Calculated properties

the [Zn(NH3)4]2+ cation in aqueous media (singlet with a tetrahedral ligand arrangement) was studied in B3LYP-D4/C-PCM with no outer waters, where its length of the Zn–ammine bond equals 2.051 angstrom.